Computed values

| compound | symmetry | case | expt. | functional | electron work function [eV] |
|---|---|---|---|---|---|
| NaRuO2(201) slab | C2/m | - | - | r2SCAN meta-GGA | 2.96 |
| TiTaN2(10-12) slab | P6_3/mmc | - | - | r2SCAN meta-GGA | 3.82 |
| WCoB(112) slab | Pnma | spin polarisation off | - | r2SCAN meta-GGA | 4.89 |
| CrMnCo4GaSn(112) slab | P4/mmm | - | - | r2SCAN meta-GGA | 4.58 |
| W2C(121) slab | Pbcn | - | W2C (phase not stated): work function 4.58 eV (Richardson constant 190 A/cm2K2) | r2SCAN meta-GGA | 4.80 |
| GeAs(211) slab | Fm-3m | - | - | DFT (PBEsol) | 4.59 |
| antifluorite Be2B(111) slab | - | - | - | DFT (PBEsol) | 4.19 |
| Fe2Pd | Immm | (011) surface | - | r2SCAN meta-GGA | 4.15 |
| Sc3Te2Se(01-15) slab | R-3m | - | - | r2SCAN meta-GGA | 2.85 |
| Zr3Os4Al(01-18) slab | R-3m | - | - | r2SCAN meta-GGA | 4.46 |
| TiTaO4 | Cmmm | (100) surface | - | r2SCAN meta-GGA | 4.14 |
| IrO3(10-10) slab | P6_322 | - | - | r2SCAN meta-GGA | 7.09 |
| Ru7IrO16(100) slab | Immm | - | - | r2SCAN meta-GGA | 5.66 |
| Mg2AuGa8(313) slab | P4/mmm | - | - | r2SCAN meta-GGA | 4.17 |
| WNiB2(11-2) slab | C2/m | spin polarisation off | - | r2SCAN meta-GGA | 4.82 |
| alpha-NbO2(100) slab | I4_1/a | - | - | r2SCAN+rVV10 | 3.91 |
| HfB(01-18) slab | R-3m | - | - | r2SCAN meta-GGA | 3.74 |
| WTcSiP | Pmm2 | (110) surface | - | r2SCAN meta-GGA | 4.86 |
| Ta5AlSb2(211) slab | I4/mcm | - | - | DFT (PBEsol) | 4.02 |
| Ni3Be2Si2(10-11) slab | R-3m | spin polarisation off | - | r2SCAN meta-GGA | 4.42 |
| La5Ge3N(112) slab | P4/ncc | - | - | DFT (PBEsol) | 2.29 |
| Ca2Pd3Zn(02-21) slab | R-3m | - | - | r2SCAN meta-GGA | 3.35 |
| HoScHg(112) slab | Pnma | - | - | r2SCAN meta-GGA | 3.57 |
| TaB(114) slab | I4_1/amd | - | TaB (Cmcm): work function 2.89 eV | r2SCAN meta-GGA | 3.88 |
| Zr6Re2Os(021) slab | Cmcm | - | - | r2SCAN meta-GGA | 3.33 |
| PtHg(201) slab | P4/mmm | - | - | r2SCAN meta-GGA | 4.56 |
| SnBi2Sb2(20-25) slab | R-3m | - | - | r2SCAN+rVV10 | 4.64 |
| LiAuGa2(211) slab | Fm-3m | - | - | r2SCAN meta-GGA | 4.22 |
| Ir3Si2(01-12) slab | R-3c | - | - | r2SCAN meta-GGA | 5.14 |
| DyGaSn(001) slab | Cmcm | - | - | r2SCAN meta-GGA | 3.95 |
| Sc3SbTe2(105) slab | Immm | - | - | r2SCAN+rVV10 | 3.32 |
| TlY2Te4(0001) slab | R-3m | - | - | r2SCAN+rVV10 | 6.33 |